Computed values

HSE06 run on substitutional O at the N dangling-bond site (two Si back-bonds) close to the interface of Si2N2O and Si(001), 3.2 Å from interface 2 on the amorphous Si2N2O side (remark: one site in one model; not checked against measurements) finished: ΔE_pass vs. O2 and N2 molecules, Fermi level at the Si midgap (exothermic < 0) = -4.59 eV